Computed values

crystal; symmetry; theory; result
monoclinic K₃BiSc₂Se₆; C2/m; r2SCAN+rVV10; E_f -1.6 eV per atom
tetragonal Ca₃LaGa₄; P4/mmm; r²SCAN; "intensity reflection coefficient at 450 nm 63 %; intensity reflection coefficient at 550 nm 61 %; intensity reflection coefficient at 633 nm 61 %; intensity reflection coefficient at 650 nm 62 %"
triclinic CsAg₂MoCl₈; P1̄; r2SCAN+U+rVV10; occupied Cl 3p band center relative to the Fermi level -2.64 eV
trigonal Na₂HfBr₆; P3̄1m; r2SCAN+rVV10 shifted to the HSE06 gap; "ordinary refractive index at 589 nm 1.91; refractive index for 589 nm light polarised parallel to the c-axis 1.92"
tetragonal PdCu₂Ag; P4/mmm; r²SCAN; "C11 205 GPa; C12 108 GPa; C13 140 GPa; C33 159 GPa; C44 79.8 GPa; C66 58.9 GPa"
CsBeScSe3; Cmcm; r2SCAN+rVV10; "hole mass along the a-axis 0.21 m₀; hole effective mass along the c axis 1.5 m₀; b-axis hole effective mass 7.6 m₀"
tetragonal Rb₂KCdBr₅; I4/mcm; r2SCAN+rVV10; "E_above_hull 48 meV per atom; cohesive energy Ec 2.91 eV per atom; calculated density 3.87 g/cm^3"
Y8CuIn3; P63mc; r²SCAN; "magnitude of CQ(In) 81.8 MHz; highest zero-field quadrupole resonance frequency of the In nuclei 12.9 MHz"
Hf2N2Se; P-3m1; r²SCAN; "average Bader charge of Hf 2.36 e; average Bader charge of N -1.75 e; average Bader charge of Se -1.24 e"
cubic MnIr₂Zn; Fm3̄m; r²SCAN; "manganese 3d occupation number per atom 5.5; occupied Mn 3d band center relative to the Fermi level -2.92 eV; iridium 5d occupation number per atom 8.2; occupied Ir 5d band center relative to the Fermi level -2.99 eV; zinc 3d occupation number per atom 9.9; occupied Zn 3d band center relative to the Fermi level -7.13 eV"
monoclinic LiMnSc₄S₈; Cm; r²SCAN; "m* of holes at 15° from the a-axis 0.89 m₀; b-axis hole effective mass 2.2 m₀; hole eff. mass (15° from ab-plane normal) 2.8 m₀"
orthorhombic Ru₂Zn₃Sn₂; Pnma; r²SCAN; E_f -0.2 eV per atom
Sr2PtCuP2; P-6m2; r²SCAN; "platinum 5d occupation number per atom 9.2; occupied Pt 5d band center relative to the Fermi level -3.42 eV; copper 3d occupation number per atom 9.8; occupied Cu 3d band center relative to the Fermi level -3.04 eV; phosphorus 3p occupation number per atom 4.4; occupied P 3p band center relative to the Fermi level -3.03 eV"
triclinic La₂Sb₂O₇; P1; r²SCAN; "average Bader charge of La 2.17 e; average Bader charge of Sb 2.51 e; average Bader charge of O -1.34 e"
triclinic C₈H₂₀Cu₄N₂O₁₈P₄; P1̄; r2SCAN+rVV10; "C45 -0.4 GPa; C46 -0.6 GPa; C56 -4.9 GPa"
orthorhombic Ni₂HfGe; Cmcm; r²SCAN; DOS at EF with SOC 0.58 per eV per atom